clean TiN(100), bis(ethylbenzene)molybdenum adsorbed on a full inhibitor layer of aniline (bound by aniline → C6H6N* + ½ H2; 4.5 per nm²), less one molecule per cell,, simulation cell cross-section 1.78 nm² by optB88-vdW//r2SCAN+rVV10 (remark: not checked against measurements; a structure isn't fully relaxed) => molecular adsorption energy (negative if bound) -1.12 eV
wurtzite AlN with La on 33.3% of the cation sites, (0001) film at 0% biaxial strain, one quasi-random Al32La16N48 cell by PBEsol (remark: not checked against measurements) => piezoelectrically stiffened longitudinal sound velocity along the c axis 6.93 km s⁻¹
COH(a) → OH(a) + C(a), NiSi(111), Ni/Si termination by harmonic transition-state theory on optB88-vdW//rev-vdW-DF2 (remark: the same calculation in rev-vdW-DF2 missed its lab check on barriers) => log10 of the forward rate constant in s⁻¹ at 200 °C 9.8, log10 of the forward rate constant in s⁻¹ at 300 °C 10.3, log10 of the forward rate constant in s⁻¹ at 400 °C 10.6
atomic H adsorbed on Ru(0001) precovered with 2.9 tmm per nm², 1.02 nm² cell, tmm: trimethylenemethane by rev-vdW-DF2 => q_Bader(ads) -0.25 e, Δφ on adsorption 0.04 eV, highest-frequency harmonic mode of the adsorbate 1153 1/cm
product complex for the gas-phase ligand-exchange reaction ZrCl4 + Al(CH3)3 → Zr(CH3)Cl3 + Al(CH3)2Cl, singlet spin state by ωB97M-V//ωB97X-D3(BJ) (remark: not checked against measurements) => H − H(separated reactants) at 298 K -80.2 kJ/mol
amorphous In-Ga-Zn oxide (In:Ga:Zn = 5:1:3), Zn atom (bonded to 5 O at 1.91 to 2.24 Å), defect-free, quenched sample 2 by HSE06 on r2SCAN geometries (remark: such values missed their lab check; a learned potential made the glass) => C_Q (e²qQ/h) of ⁶⁷Zn 20.6 MHz
an isolated pair of neutral Mn and Kr atoms, lowest electronic state found, head-on collision, by centre-of-mass energy by scalar-relativistic Hartree-Fock (remark: not checked against measurements) => distance of closest approach at 1000 eV 0.570 Å, distance of closest approach at 3000 eV 0.3935 Å
wurtzite AlN with Yb on 8.33% of the cation sites, stress-free, one quasi-random Al44Yb4N48 cell by HSE06 => low-frequency dielectric constant for E ⊥ c, clamped cell 8.17, static dielectric constant along c at fixed strain 10.01
benzene adsorbed on Mo(110), with half a layer of O in threefold hollows (2×1), coverage 0.89 per nm², intact by rev-vdW-DF2 (remark: not checked against measurements) => adsorption energy (negative if bound) -0.61 eV
gaseous TiCl2(NH2)2, name: diamidodichlorotitanium by CCSD(T)//ωB97X-D3(BJ) (remark: not checked against measurements) => vertical IE 9.93 eV, adiabatic ionization potential 9.18 eV, vertical electron affinity (VEA) 0.78 eV, EA_adiab 1.48 eV
amorphous WO3 with 4.1 OH per nm² (a model of tungsten's native oxide), reaction OH* + Hacac → acac* + H2O (Hacac = acetylacetone (enol)), 1.46 nm² cell, gas at 10 Pa by transition-state theory on optB88-vdW//r2SCAN+rVV10 (remark: r2SCAN+rVV10 missed its lab check on sticking probabilities; one patch of a glass that a learned potential made; with estimated vibrations) => E_a(from adsorbed state, 250 °C) in the Arrhenius rate law 1.34 eV, log10 of the first-order rate constant for reaction of the adsorbed species, in s⁻¹, at 250 °C 0.1, log10 of the reaction probability at 250 °C -8.6
m-hafnium oxide, C-for-O substitution, O sublattice position coordinated by 3 Hf atoms, mean separation 2.08 Å, total spin magnetization 0 μB (charge state +4), 1 μB (charge state +3), metastable state of the +3 defect by r2SCAN (remark: it has rearranged away from the named sites; the host also self-traps holes; such energies were too low in their lab check) => E_em^vert (h⁺ capture, initial q = +3) 0.71 eV, vertical photoionization energy for hole emission from charge state +4 3.19 eV
wurtzite Al0.67Sc0.33N doped with 12.5% La on the cation sites, cell and ions relaxed to zero stress, single Al26Sc16La6N48 SQS cell by PBEsol => piezoelectrically stiffened longitudinal sound velocity along the c axis 7.47 km s⁻¹
SiI3OC(CH3)(CHC(CH3)(O))(a) → SiI2OC(CH3)(CHC(CH3)(O))(a) + I(a) on CoSi (100) with Co/Si termination by harmonic transition-state theory on rev-vdW-DF2 (remark: this method missed its lab check on barriers; a lower, chelated state may have been missed) => log10 of the forward rate constant in s⁻¹ at 200 °C 10.3, log10 of the forward rate constant in s⁻¹ at 300 °C 10.8, log10 of the forward rate constant in s⁻¹ at 400 °C 11.2
free pair of neutral fluorine and lutetium atoms, lowest electronic state found, positive when Lu carries the partial positive charge by scalar-relativistic r2SCAN => dipole moment at a separation of 0.5 Å 1.22 D, dipole moment at a separation of 0.6 Å 1.13 D, dipole moment at a separation of 0.7 Å 0.79 D, dipole moment at a separation of 0.8 Å -4.53 D, dipole moment at a separation of 0.9 Å -3.86 D, dipole moment at a separation of 1 Å -4.55 D
the gas-phase oxidative addition Ru(dmbd)(CO)2 + HCl → RuH(dmbd)Cl(CO)2, dmbd: 2,3-dimethylbutadiene by ωB97X-D3(BJ) (remark: a species has a lower, rearranged form; the path may end in a higher isomer of the product) => Hirshfeld charge at the Ru center of the product 0.30 e
gaseous AuH, name: gold monohydride by r2SCAN-D4//ωB97X-D3(BJ) (remark: not checked against measurements) => vertical IE 10.23 eV, adiabatic ionization potential 10.23 eV, vertical electron affinity (VEA) 0.79 eV, EA_adiab 0.84 eV, vertical detachment energy (VDE) of the anion 0.94 eV
SiO2-covered Si(001) (model #3), Si atom (bonded to 1 H at 1.45 Å, 2 O at 1.64 to 1.65 Å and 1 Si at 2.30 Å; bonded to the added H; 0.5 Å into the amorphous SiO2 from the interface) at a regular Si-Si bond with added 2 H (charge 0; 0.6 Å into the Si from the interface) in a stack by HSE06 ΔSCF (remark: atoms' shifts narrowly missed their lab check; one small model of the interface; atoms move off their sites; a lower structure may be missing; the frozen core made Si's shifts 12% too large in test molecules) => Si 2p binding energy shift with respect to the same atom without the defect 0.30 eV
4H-SiC (P63mc), Mo on C's site, 4H polytype, hexagonal (h) C site, charge +2, Mo relaxed off the site, like an interstitial beside a vacancy, no free-carrier scattering, 1e20 defects/cm³ by PBEsol (partly with r2SCAN force constants) + T-matrix and Boltzmann transport (remark: the same calculation in r2SCAN missed its lab check on dopants that give free carriers; the defect's scattering is probably a little low; from a small supercell, whose images affect the defect strongly) => 300 K lattice thermal conductivity k_⊥c 114 W m⁻¹ K⁻¹, lattice contribution to the thermal conductivity in the c direction at room temperature 108 W m⁻¹ K⁻¹
solid Ga2(dmae)2(Me)4, molecular crystal, space group Pna21, hypothetical packing copied from the In analogue by rev-vdW-DF2 => mean r(Ga–O) 2.030 Å, mean r(Ga–C) 1.984 Å, mean r(Ga–N) 2.443 Å, closest approach of hydrogen atoms in different molecules 2.26 Å, nearest C–H distance between neighboring molecules 2.88 Å, closest approach of carbon atoms in different molecules 3.67 Å
Ge (germanium) (Fd-3m), Cu on an interstitial site at the Shockley partial with a 30° angle between Burgers vector and dislocation line, Burgers vector 1/6⟨112⟩, line along ⟨110⟩, glide plane (111), core structure: glide set, with its core atoms paired along the line, one defect per 16.1 Å of line by HSE06 on r2SCAN geometries (remark: the same calculation in r2SCAN missed its lab check in Si; an electronic state is unsure) => binding energy to the dislocation (positive = attractive) for a mid-gap Fermi level, charge state -1 at the core and +1 in the bulk 0.54 eV, defect–dislocation binding energy for q = +1, positive for attraction 0.40 eV
AlCpCl2 adsorbed on Al/Rh-terminated RhAl(110) by detailed balance with unit sticking on optB88-vdW//rev-vdW-DF2 (remark: the same calculation in rev-vdW-DF2 missed its lab check on binding energies) => log10(k_des/s⁻¹) at 200 °C -7.8, log10(k_des/s⁻¹) at 300 °C -3.2, log10(k_des/s⁻¹) at 400 °C 0.0
HfZrO4 (HZO) (Pc), vacancy on the O sublattice, polar orthorhombic phase, Hf and Zr in alternate (001) planes, charge -1, spin 1/2, on the O site with 2 Hf and 2 Zr at a mean 2.19 Å, about C1 symmetry, nucleus: Hf with 7 O at 2.04 to 2.23 Å, 3.93 Å from the atom with the most spin by DD-PBE0 on HSE06 geometries => N↑ − N↓ in the atom's Voronoi cell 0.004 electrons
polar orthorhombic (Pca21) ZrO2 with Ca on 3.12% of the cation sites and Ta on 6.25% of the cation sites, cell and ions relaxed to zero stress, single Zr29Ta2CaO64 SQS cell, single-domain state, 1 along the long axis, 3 along P measured from the fluorite phase by r2SCAN+rVV10 (remark: not checked against measurements) => d33 -2.6 pm/V, d31 -2.8 pm/V, d32 -3.0 pm/V, d15 -2.7 pm/V, d24 8.8 pm/V, effective thin-film piezoelectric constant d33,f, clamped in plane, along c -4.41 pm/V
clean Si(111)-2×2 with adatoms, band of the Si-H stretch of SiH bonded to four Si (one mode per cell) at the reacting site after the step SnH4(g) → SnH3* + H* (at an adatom and the nearest rest atom (bare Si and bare Si)), 1.5 nm² cell by r2SCAN+rVV10 (remark: the product may have lower forms) => harmonic frequency 2119 1/cm, anharmonic frequency (Morse estimate) 2035 1/cm, ν̃_harm with H replaced by ²H 1525 1/cm
h-BN (P63/mmc), vanadium (V, which isn't a vacancy) on B's site by HSE06 (remark: this method missed its lab check on levels) => spectral width of the emission at room temperature (e⁻ capture, initial q = +1) 0.59 eV
cubic diamond (carbon), interstitial Fe, -2 charge state, 1 × 10²⁰ defects per cm³, excluding phonon scattering by free carriers by r2SCAN + T-matrix and Boltzmann transport (remark: this method missed its lab check on dopants that give free carriers) => average phonon-defect scattering rate at 4 THz 2.3 ns⁻¹, average phonon-defect scattering rate at 6 THz 21 ns⁻¹, average phonon-defect scattering rate at 8 THz 330 ns⁻¹, average phonon-defect scattering rate at 12 THz 270 ns⁻¹, average phonon-defect scattering rate at 16 THz 250 ns⁻¹, average phonon-defect scattering rate at 24 THz 220 ns⁻¹
gaseous Ir(hfac)(chd), chd: 1,3-cyclohexadiene, hfac: hexafluoroacetylacetonato by PBE0-D3(BJ) => r(Ir-O) between the central atom and the ligand 2.036 Å, min. d(Ir-C) (central atom–ligand) 2.073 Å, longest Ir-C bond length, centre to ligand 2.108 Å, partial charge on the central Ir from IAO population analysis 0.68 e, central-atom Ir charge from Bader charge analysis 0.75 e
near-interface Ge dangling bond (back bonds: 2 Ge, 1 O) in Al2O3 on Ge(001), 0.3 Å into the Ge from interface 2, the lower (001) face of Ge against Al2O3, total charge +1, reaction: Ge-H + H on an anion → bare Ge + H2 by HSE06 (remark: one path at one site in one model; not checked against measurements) => forward barrier height 1.41 eV
pristine rutile SnO2(110), reaction Sn* + 4 Hacac(g) → Sn vacancy holding 4 H + Sn(acac)4(g) at a top Sn atom (originally bonded to 5 O), 1.29 nm^2 surface supercell by r2SCAN+rVV10 (remark: this method missed its lab check on which materials etch; sensitive to the slab's thickness) => overall reaction energy, normalised to the number of atoms removed -1.40 eV
amorphous In-Ga-Zn oxide (In:Ga:Zn = 4:1:1), Zn atom (bonded to 4 O at 1.92 to 2.04 Å), defect-free, quenched sample 1 by r2SCAN with semicore states (remark: such values missed their lab check; a learned potential made the glass) => C_Q (e²qQ/h) of ⁶⁷Zn -18.0 MHz
gaseous SbH2(OiPr), name: dihydrido(isopropoxo)antimony by ωB97M-V//ωB97X-D3(BJ) (remark: the ion is at best metastable) => energy change on structural relaxation of the cation after vertical ionization -0.92 eV